First-principles data

v2-sregTM predicts that the (100) surface of InGa3 (space group I4/mmm) (10.2 Å film) (remark: doubtful) has a density of electronic states g(E) within roughly 0.2 eV on either side of the Fermi level of 0.418 states/eV per atom.
r2SCAN+rVV10 predicts that Zr substituting for Mn in MnB (space group Cmcm) (1 in 12) has a ΔE_sub of 1.26 eV.